Calculated properties

formula, symmetry, system, theory, remark, result
Hf1 O2, Pca2₁, "Mg_Hf-Zr_Hf pair, in its lowest form at each charge", HSE06, not checked against measurements, "E_f(strained) − E_f(unstrained) for q = -2 at E_F = E_VBM, hydrostatic ΔV/V_0 = -1.5% 58 meV; E_f(strained) − E_f(unstrained) for q = -2 at E_F = E_VBM, hydrostatic ΔV/V_0 = +1.5% -60 meV; E_form(ε_biax = -2%) − E_form(ε_biax = 0), (001) plane, q = -2, E_F = E_V -20 meV; E_form(ε_biax = +2%) − E_form(ε_biax = 0), (001) plane, q = -2, E_F = E_V -77 meV; formation energy relative to the unstrained crystal at -1% strain under [100] uniaxial stress, charge -2, Fermi energy at the valence band edge -30 meV; formation energy relative to the unstrained crystal at +1% strain under [100] uniaxial stress, charge -2, Fermi energy at the valence band edge 23 meV"
"MgZnO₂(Pmc21):Ce_Zn 12.5%, 2.6×10²¹ cm⁻³", -, "ordered alloy, periodic array of neutral dopants, at the undoped r2SCAN lattice, no spin-orbit coupling", r2SCAN, "not checked against measurements; dopant states pin the Fermi level, so the carrier count is an estimate", "E_F relative to the CB edge (undoped host, rigid bands, equal number of added electrons) 1.353 eV; electronic density of states at E_F from the undoped band structure, rigidly filled with the same number of conduction electrons 2.9e+21 per eV per cm³"